Calculated properties

Cs2HfClBr5 (I4mm), on the lattice of Cs2TiClBr5 | r²SCAN | theoretical smallest direct gap 3.632 eV